Calculated properties

Formula & Case & Functional & Remark & Log10 of the net rate per site in s⁻¹, ignoring competing reactions (150 °C) & Log10 of the net rate per site in s⁻¹, ignoring competing reactions (250 °C) & Log10 of the net rate per site in s⁻¹, ignoring competing reactions (350 °C) & Log10 of the net rate per site in s⁻¹, ignoring competing reactions (450 °C) \\
\hline
methylated amorphous SiO$_2$ with 2.8 Si-CH$_3$/nm² and 1.4 OH/nm² (model of SiOCH) & reaction O-H* + MoOF4 → O-MoF4(OH)*, lateral cell area 1.45 nm², under 10 Pa of gas & transition-state theory on HSE06-D3(BJ)//r2SCAN+rVV10 & r2SCAN+rVV10 missed its lab check on sticking probabilities; a higher saddle may lie on the way; an unconfirmed saddle; one patch of a glass that a learned potential made; the product can fall back, so it assumes a further step that takes 1 s; the slab may have a lower form; with estimated vibrations & -10.8 & -11.4 & -11.7 & -12.0 \\